Task: estimate the r²SCAN result for orthorhombic SrPtGeSi2 (Fmm2, No. 42).
Answer: cell length a 6.187 Å, lattice constant b 6.179 Å, c-axis lattice parameter 10.07 Å, ρ 7.102 g cm⁻³, mean distance to the closest neighbouring atom 2.609 Å and average distance between Sr and its 17 nearest neighbours 3.352 Å